{"compound": "near-interface Ge vacancy, SiO₂ on relaxed (001) Si₀.₂₅Ge₀.₇₅", "system": "d_int = 2.1 Å in Si₀.₂₅Ge₀.₇₅ (interface #2), 1NN shell: 2 Ge, 2 Si", "method": "TASK", "remark": "one site in one model; the carrier is trapped on other atoms nearby; not converged with the cell's size; the same calculation in HSE06 missed its lab check", "effective correlation energy U_eff at charge state 0 [eV]": 0.38, "effective correlation energy U_eff at charge state -1 [eV]": 0.51}
{"compound": "an O vacancy near the interface of HfO2 on In-terminated InP(001)", "system": "2.1 Å into the amorphous HfO2 from interface 1, the upper cation-terminated (001) face of InP against HfO2, at a site bonded to 3 Hf", "method": "HSE06 hybrid DFT", "remark": "one site in one model; includes a wider rearrangement of the stack; the carrier is trapped on other atoms nearby; not converged with the cell's size; a lower structure may be missing; this method missed its lab check", "effective correlation energy U_eff at charge state +1 [eV]": -3.47}
{"compound": "V_O defect in the interface region of a-ZrO₂ on a-Al₂O₃", "system": "interface 1, depth 0.1 Å into a-Al₂O₃, CN(Al) = 2, CN(Zr) = 1", "method": "HISS", "remark": "one site in one model; includes a wider rearrangement of the stack; not converged with the cell's size; a lower structure may be missing; the same calculation in HSE06 missed its lab check", "effective correlation energy U_eff at charge state +1 [eV]": -1.18}
{"compound": "O at an interstitial site near the interface between (112̄0)-oriented 4H-SiC and its SiO₂ overlayer", "system": "1.7 Å into the 4H-SiC from interface 2, bonded to 3 Si at charge +2, bonded to 1 C + 1 Si at charge -2", "method": "HISS", "remark": "one site in one model; includes a wider rearrangement of the stack; the same calculation in HSE06 missed its lab check", "effective correlation energy U_eff at charge state -1 [eV]": 0.04}
{"compound": "substitutional Ga on an Hf site near the amorphous HfO₂/amorphous InGaZn₄O₇ interface", "system": "a-HfO₂ side, 0.4 Å from interface 2, site with 7 O nearest neighbors", "method": "HSE06 hybrid DFT", "remark": "one site in one model; involves a charge at which the stack's own anions bond to each other; this method missed its lab check", "effective correlation energy U_eff at charge state 0 [eV]": -0.91}
{"compound": "interstitial H near the interface of nitrided SiO2 on Si(110)", "system": "0.5 Å from interface 1 in a-SiO₂, bonded to 1 N for q = +1 and to 1 Si for q = -1", "method": "r2SCAN meta-GGA", "remark": "one site in one model; the H stays a proton, with its electrons on the stack's own atoms; the same calculation in HSE06 missed its lab check", "effective correlation energy U_eff at charge state 0 [eV]": -0.56}
{"compound": "an O vacancy near the interface of Hf0.5Zr0.5O2/SiO2 on Si(001)", "system": "0.9 Å into the amorphous SiO2 from interface 2, the first interface of SiO2 with Hf0.5Zr0.5O2, at a site bonded to 1 Si + 1 Zr", "method": "HSE06 hybrid DFT", "remark": "one site in one model; includes a wider rearrangement of the stack; this method missed its lab check", "effective correlation energy U_eff at charge state +1 [eV]": -3.56}
{"compound": "V_O near the HfSiO₄/Si(001) interface", "system": "interface 2 (lower Si (001) face vs. HfSiO₄), 1.2 Å into a-HfSiO₄, site with bonds to 1 Hf and 1 Si", "method": "HISS", "remark": "one site in one model; not converged with the cell's size; a lower structure may be missing; the same calculation in HSE06 missed its lab check", "effective correlation energy U_eff at charge state +1 [eV]": -0.18}
{"compound": "H_i near the a-La₂O₃/a-HfO₂ interface", "system": "interface 2, depth 5.3 Å into a-La₂O₃, CN(La) = 1 and CN(O) = 1 for charge +1, CN(La) = 3 for charge -1", "method": "HSE06 hybrid DFT", "remark": "one site in one model; includes a wider rearrangement of the stack; the H stays a proton, with its electrons on the stack's own atoms; this method missed its lab check", "effective correlation energy U_eff at charge state 0 [eV]": -2.05}
{"compound": "O interstitial defect in amorphous InGaZnO₄, cooling rate = 270 K/ps", "system": "where, in charge state 0, a peroxide bond joins an O lying 1.94 and 1.98 Å from two Zn atoms to an O lying 1.93 Å from Zn and 2.15 Å from In", "method": "HISS", "remark": "a learned potential made the glass; not checked against measurements, and a related check on crystals missed; a single hole may be bound too weakly; one site in one model; includes a lasting rearrangement of the glass", "effective two-electron correlation energy (U_eff) [eV]": -0.20}
{"compound": "near-interface Ga vacancy, Al₂O₃ on As-terminated (001) In₀.₅Ga₀.₅As", "system": "d = 8.4 Å from interface 2 into In₀.₅Ga₀.₅As, bottom As-terminated (001) face of In₀.₅Ga₀.₅As facing Al₂O₃, 4-fold As coordination", "method": "HISS", "remark": "one site in one model; the defect moves or rebonds away from this site; not converged with the cell's size; the same calculation in HSE06 missed its lab check", "effective correlation energy U_eff at charge state 0 [eV]": -0.53}
{"compound": "substitutional N on an O site near the amorphous Al₂O₃/amorphous InGa₃Zn₂O₈ interface", "system": "d = 6.3 Å from interface 1 into a-InGa₃Zn₂O₈, first shell 1 Ga / 2 In / 1 Zn", "method": "TASK", "remark": "one site in one model; includes a wider rearrangement of the stack; a lower state of another sort isn't counted; not converged with the cell's size; an unsure charge correction; the same calculation in HSE06 missed its lab check", "effective correlation energy U_eff at charge state +4 [eV]": 0.45}
{"compound": "an O vacancy near the interface of GeO2 on Ge(111)", "system": "1.4 Å into the amorphous GeO2 from interface 1, at a site bonded to 2 Ge", "method": "r2SCAN meta-GGA", "remark": "one site in one model; not converged with the cell's size; the same calculation in HSE06 missed its lab check", "effective correlation energy U_eff at charge state +1 [eV]": -1.19}
{"compound": "near-interface Si vacancy, SiO₂ on relaxed (001) Si₀.₇₅Ge₀.₂₅", "system": "d_int = 7.9 Å in Si₀.₇₅Ge₀.₂₅ (interface #1), 1NN shell: 1 Ge, 3 Si", "method": "TASK", "remark": "one site in one model; the defect moves or rebonds away from this site; the same calculation in HSE06 missed its lab check", "effective correlation energy U_eff at charge state 0 [eV]": 0.49, "effective correlation energy U_eff at charge state -1 [eV]": 0.33}
{"compound": "As vacancy near the interface of In₀.₅Al₀.₅As strained in-plane to the In₀.₅Ga₀.₅As(001) lattice", "system": "d_int = 5.1 Å in In₀.₅Al₀.₅As (interface #1), 1NN shell: 2 Al, 2 In", "method": "TASK", "remark": "one site in one model; includes a wider rearrangement of the stack; the same calculation in HSE06 missed its lab check", "effective correlation energy U_eff at charge state -1 [eV]": 0.85}
{"compound": "interface-adjacent O vacancy for o-HfO₂(100) on a-Al₂O₃", "system": "5.8 Å from interface 2 on the orthorhombic HfO₂ side, site coordinated by 3 Hf", "method": "TASK", "remark": "one site in one model; the same calculation in HSE06 missed its lab check", "effective correlation energy U_eff at charge state +1 [eV]": 0.52, "effective correlation energy U_eff at charge state 0 [eV]": 1.28, "effective correlation energy U_eff at charge state -1 [eV]": -0.05}
{"compound": "Ga vacancy near the interface of coherently strained Al₀.₅Ga₀.₅N on GaN(0001)", "system": "interface 1: Ga-polar GaN(0001) against Al₀.₅Ga₀.₅N, site 3.6 Å into GaN with 4 N neighbours", "method": "HSE06 hybrid DFT", "remark": "one site in one model; the defect moves or rebonds away from this site; a broken-symmetry spin state; this method missed its lab check", "effective correlation energy U_eff at charge state +2 [eV]": 0.02, "effective correlation energy U_eff at charge state +1 [eV]": -0.24}
{"compound": "Si vacancy (V_Si) near the Al₂O₃/4H-SiC(0001) interface", "system": "distance 5.9 Å into the 4H-SiC layer from interface 1, 4H-SiC Si-face (0001) / Al₂O₃, site with 4 bonds to C", "method": "HISS", "remark": "one site in one model; the same calculation in HSE06 missed its lab check", "effective correlation energy U_eff at charge state -2 [eV]": 0.30, "effective correlation energy U_eff at charge state -3 [eV]": 0.51}
{"compound": "Si monovacancy near the interface between Al₂O₃ and Si(001)", "system": "3.0 Å into the Si from interface 2, the lower (001) face of Si against Al2O3, at a site bonded to 4 Si", "method": "HSE06 hybrid DFT", "remark": "one site in one model; includes a wider rearrangement of the stack; not converged with the cell's size; an unsure charge correction; this method missed its lab check", "effective correlation energy U_eff at charge state -3 [eV]": -0.32}
{"compound": "near-interface hydrogen interstitial in a-HfO₂/ML-WSe₂", "system": "5.3 Å from interface 1 in a-HfO₂, bonded to 1 O for q = +1 and to 3 Hf for q = -1", "method": "HISS", "remark": "one site in one model; its depth differs with its charge; the same calculation in HSE06 missed its lab check", "effective correlation energy U_eff at charge state 0 [eV]": -3.57}
{"compound": "near-interface H interstitial in Si₃N₄/Si(111)", "system": "depth 0.3 Å in Si (interface 1), bonded to 1 N in charge state +1 and to 1 Si in charge state -1", "method": "HSE06 hybrid DFT", "remark": "one site in one model; its depth differs with its charge; this method missed its lab check", "effective correlation energy U_eff at charge state 0 [eV]": -0.33}
{"compound": "H_i near the a-Al₂O₃/a-SiO₂ interface", "system": "3.6 Å from interface 1 in a-SiO₂, bonded to 1 O for q = +1 and to 1 Si for q = -1", "method": "HISS", "remark": "one site in one model; its depth differs with its charge; the same calculation in HSE06 missed its lab check", "effective correlation energy U_eff at charge state 0 [eV]": -3.03}
{"compound": "S at the O site near the interface of a-HfO₂ on ML MoS₂", "system": "a-HfO₂ side, 0.9 Å from interface 2, site with 3 Hf nearest neighbors", "method": "HISS", "remark": "one site in one model; a nearby site is lower; a lower state of another sort isn't counted; includes a wider rearrangement of the stack; the same calculation in HSE06 missed its lab check", "effective correlation energy U_eff at charge state +1 [eV]": -1.29}
{"compound": "In_i near the a-Al₂O₃/a-InGaZn₄O₇ interface", "system": "4.6 Å into the amorphous Al2O3 from interface 1, bonded to 5 O at charge +3, bonded to 1 Al + 3 O at charge +1", "method": "HSE06 hybrid DFT", "remark": "one site in one model; includes a wider rearrangement of the stack; not converged with the cell's size; this method missed its lab check", "effective correlation energy U_eff at charge state +2 [eV]": -1.43}
{"compound": "Ga vacancy near the SiO₂ interface on both polar faces of GaN", "system": "in GaN, 1.2 Å from interface 2 (GaN (0001̄), N face, against SiO₂), 4 N neighbours", "method": "TASK", "remark": "one site in one model; the defect moves or rebonds away from this site; not converged with the cell's size; an unsure charge correction; the same calculation in HSE06 missed its lab check", "effective correlation energy U_eff at charge state -2 [eV]": 0.24}
{"compound": "Si on Hf's site near the interface of monoclinic HfO2(001) on amorphous SiO2", "system": "1.3 Å from interface 1 on the m-HfO₂ side, 7-fold O-coordinated site", "method": "TASK", "remark": "one site in one model; the same calculation in HSE06 missed its lab check", "effective correlation energy U_eff at charge state 0 [eV]": 4.99, "effective correlation energy U_eff at charge state -1 [eV]": -0.64}
{"compound": "interstitial In near the interface of amorphous SiO₂ on amorphous InGaZnO₄ (model 2)", "system": "3.7 Å deep in the amorphous SiO₂ measured from interface #2, number of O bonds 4 for charge +3 e and 1 for charge +1 e", "method": "TASK", "remark": "one site in one model; includes a wider rearrangement of the stack; not converged with the cell's size; an unsure charge correction; the same calculation in HSE06 missed its lab check", "effective correlation energy U_eff at charge state +2 [eV]": -1.49}
{"compound": "O_i near the a-Al₂O₃/a-In₃GaZn₂O₈ interface", "system": "in a-In₃GaZn₂O₈, 2.6 Å from interface 2, nearest neighbours 1 O + 1 Zn (q = +1) and 1 Ga + 1 In + 1 Zn (q = -2)", "method": "HSE06 hybrid DFT", "remark": "one site in one model; its depth differs with its charge; this method missed its lab check", "effective correlation energy U_eff at charge state -1 [eV]": -0.24}
{"compound": "interstitial O in non-crystalline In-Zn oxide of metal ratio In:Zn = 2:1", "system": "where at net charge 0 the defect is a peroxide dumbbell, its two O ends bound to In at 2.21/2.37 Å and 2.18/2.18 Å respectively", "method": "DD-PBE0", "remark": "a learned potential made the glass; not checked against measurements, and a related check on crystals missed; a single hole may be bound too weakly; one site in one model; includes a lasting rearrangement of the glass", "effective two-electron correlation energy (U_eff) [eV]": -1.58}
{"compound": "near-interface H interstitial in Si₂N₂O/Si(001)", "system": "1.3 Å into the Si from interface 2, bonded to 2 Si at charge +1, bonded to 1 Si at charge -1", "method": "TASK", "remark": "one site in one model; the same calculation in HSE06 missed its lab check", "effective correlation energy U_eff at charge state 0 [eV]": 0.01}
{"compound": "an O vacancy near the interface of HfO2 on GaN(0001)", "system": "4.7 Å into the amorphous HfO2 from interface 2, the N face, (000-1), of GaN against HfO2, at a site bonded to 3 Hf", "method": "HSE06 hybrid DFT", "remark": "one site in one model; not converged with the cell's size; a lower structure may be missing; this method missed its lab check", "effective correlation energy U_eff at charge state +1 [eV]": -0.54}
{"compound": "Co on Si's site near the interface of pseudomorphic Si0.75Ge0.25 on Si(001)", "system": "2.1 Å into the Si0.75Ge0.25 from interface 1, at a site bonded to 4 Si", "method": "TASK", "remark": "one site in one model", "effective correlation energy U_eff at charge state -1 [eV]": 0.43}